{"formula": "indium antimonide-I", "case": "(110) surface, film 11.4 angstroms in thickness", "xc": "SevenNet-l3i5 (machine-learned potential)", "surface formation energy [J m-2]": 0.3}